First-principles data

PBEsol on HSE06 geometries run on 4H-SiC, (Fᵢ + O_C) complex, 4H polytype, charge 0, spin 1/2, on the quasi-cubic site of C, about Cs symmetry, nucleus: C with 4 Si at 1.87 to 1.89 Å, 4.46 Å from the atom with the most spin, mean of 2 alike finished: ¹³C isotropic hyperfine parameter a_iso = 34.2 MHz, dipolar part of the ¹³C hyperfine interaction, (A∥ − A_iso)/2 = 0.88 MHz, N↑ − N↓ in the atom's Voronoi cell = 0.013 electrons